dissociative (e,2e) reaction of gas-phase MgF yielding Mg⁺ and atomic F by r2SCAN-D4//ωB97X-D3(BJ) (remark: not checked against measurements) → thermodynamic threshold (T = 0 K) 12.09 eV
MoF6 on clean RuO2(110), coverage 0.85 × 10¹⁴ cm⁻², molecular state by r2SCAN+rVV10 (remark: this method missed its lab check; the slab's magnetism is unchecked; the slab's magnetism is probably much exaggerated; at best metastable, as a reacted form is lower in r2SCAN+rVV10) → binding energy to the surface (negative if bound) -2.15 eV